DFT results

Formula	System	Method	Remark	Activation energy (E_a) relative to the adsorbed reactant state [eV]
reaction Ru(acac)2(CO)2* → Ru(acac)2(CO)* + CO* on Ru(0001) precovered with 5.7 NH per nm²	1.59 nm² cell, acac: acetylacetonate	optB88-vdW//rev-vdW-DF2	the same calculation in rev-vdW-DF2 missed its lab check on clean surfaces' barriers	0.22